Computed values

r2SCAN+rVV10 gives Ba2Ag3US6 [No. 12] a calculated band gap of 1.2 eV. r2SCAN predicts that CoNi [No. 8] has a states at the Fermi level of 0.83 per eV per atom. r2SCAN+rVV10 shifted to the HSE06 gap gives K4ScPu3S8 [R-3m] a refractive index at 589 nm (across c) of 2.83 and a refractive index at 589 nm (along c) of 2.21. r2SCAN predicts that Mg<sub>2</sub>TiRh<sub>3</sub> [No. 123] has a volume of 15 Å³/atom. r2SCAN predicts that 119Sn Mössbauer spectroscopy of Pt<sub>5</sub>Sn [No. 155] has an isomer shift against CaSnO3 or SnO2 (Sn) of 1.15 mm/s, a quadrupole splitting (Sn) of -0.61 mm/s, a field gradient Vzz (Sn) of 7.40 ×10²¹ V/m² and a field gradient's asymmetry (Sn) of 0.00. r2SCAN gives Ba2ZnGa4Al3 [P-4m2] a volume of 22 Å³/atom. r2SCAN gives Ta<sub>11</sub>O<sub>2</sub> [No. 1] a resistivity times mean free path along worst axis of 42.3 ×10⁻¹⁶ Ω m². r2SCAN predicts that CeAl<sub>4</sub> [No. 139] has a magnetisation of 0.12 T and a spin polarisation at Fermi level of 31 %. r2SCAN gives WFe<sub>5</sub> [No. 216] a states at the Fermi level per eV per atom of its element (W 5d) of 0.96 and a states at the Fermi level per eV per atom of its element (Fe 3d) of 0.83. r2SCAN+U+rVV10 predicts that V2Br3Cl [C2/m] has a largest spin moment within a sphere of 2.51 μB. r2SCAN+U+rVV10 gives NaNpVCl<sub>6</sub> [No. 163] a volume of 26 Å³/atom. r2SCAN predicts that Zr<sub>12</sub>RhIn<sub>3</sub> [No. 123] has a field gradient Vzz (Rh) of 3.15 ×10²¹ V/m² and a field gradient's asymmetry (Rh) of 0.00. r2SCAN predicts that NbMnNi<sub>2</sub> [No. 123] has a nearest neighbours (Nb–Mn) of 2.59 Å and a nearest neighbours (Ni–Ni) of 2.59 Å. HSE06 gives thorium diselenide (ThSe<sub>2</sub>) [No. 62] a calculated band gap of 1.2 eV. r2SCAN predicts that Ag<sub>3</sub>Au<sub>4</sub>Ga<sub>4</sub> [No. 2] has a calculated band gap of 0.0 eV. r2SCAN+U+rVV10 predicts that Rb3Mn2Br4Cl3 [Immm] has an energy above hull of 10 meV/atom and a density of 3.65 g/cm³. r2SCAN+rVV10 gives C<sub>11</sub>H<sub>11</sub>NO<sub>3</sub>S [No. 2] a hole mass (along b) of 2.9 m_e. r2SCAN gives Ni<sub>7</sub>GeSb<sub>2</sub> [No. 139] an interband ε2 (0.5 eV) of 108, an interband ε2 (0.75 eV) of 94, an interband ε2 (1 eV) of 58, an interband ε2 (1.25 eV) of 34, an interband ε2 (1.5 eV) of 30 and an interband ε2 (2 eV) of 16. r2SCAN gives Zr<sub>3</sub>Au<sub>2</sub>Al<sub>7</sub> [No. 166] a permittivity at 633 nm (ε1) of 3.2 and a permittivity at 633 nm (ε2) of 27. r2SCAN+rVV10 predicts that RaAg<sub>6</sub>Cl<sub>8</sub> [No. 148] has a field gradient Vzz (Ag) of 6.60 ×10²¹ V/m², a field gradient's asymmetry (Ag) of 0.89, a field gradient Vzz (Ra) of 0.73 ×10²¹ V/m² and a field gradient's asymmetry (Ra) of 0.00. r2SCAN+rVV10 predicts that Nd<sub>3</sub>Se<sub>4</sub> [No. 220] has a reflectance (450 nm) of 31 %, a reflectance (550 nm) of 20 %, a reflectance (633 nm) of 19 % and a reflectance (650 nm) of 19 %. r2SCAN predicts that Zr<sub>3</sub>CuZn<sub>3</sub> [No. 44] has a magnetisation of 0.16 T and a spin polarisation at Fermi level of -11 %. r2SCAN predicts that V2Rh3Pt3 [Pm] has a log moment slope with log volume of 12.7 and a hydrostatic bulk modulus of 259 GPa. r2SCAN+U predicts that Ra2La2MnW2O12 [R-3m] has an energy above hull of 35 meV/atom and a density of 8.35 g/cm³.